According to r²SCAN-D4//ωB97X-D3(BJ), the gas-phase HfF4···AlH(CH3)2 adduct formed prior to ligand exchange to HfHF3 and Al(CH3)2F (S = 0) (remark: not checked against measurements) has an enthalpy relative to the separated reactants at 298 K of -94.3 kJ mol⁻¹.

According to PW6B95-D3(BJ)//ωB97X-D3(BJ) (ωB97X-V for some structures), an intermediate in the gas-phase formation of MoH(O)F3 and Al(CH3)2F from MoOF4 and AlH(CH3)2 via ligand exchange (S = 0, new bonds formed and old bonds not yet broken) (remark: not checked against measurements) has an enthalpy relative to the separated reactants at 298 K of -149.0 kJ mol⁻¹.

According to PBE0-D3(BJ)//ωB97X-D3(BJ), the pre-reaction complex of the gas-phase oxidative addition RhCl(PF3)2 + HCl → RhHCl2(PF3)2 (S = 0) (remark: not checked against measurements) has an enthalpy relative to the separated reactants at 298 K of -76.3 kJ mol⁻¹.

At the PBE0-D3(BJ)//ωB97X-D3(BJ) level, the reactant complex of the gas-phase reaction MoOF4 + Si(OSiH3)3 → MoOF3 + SiF(OSiH3)3 (doublet; second reactant: a molecular model of an E′ centre, which is a threefold Si with an unpaired electron; surface modeled: silica) (remark: not checked against measurements) shows an enthalpy relative to the separated reactants at 298 K of -45.4 kJ mol⁻¹.